hybrid DFT (HSE06) gives monoclinic Na3Er2BiTe6 [#12] (remark: 4f levels left out) a theoretical lowest direct bandgap of 2.74 eV.